First-principles data

SrZn2As2 (P-3m1), (0001) surface, against: InP / r2SCAN+rVV10 / ionisation potential from a semi-local functional: 4.63 eV / electron affinity (semilocal DFT): 3.89 eV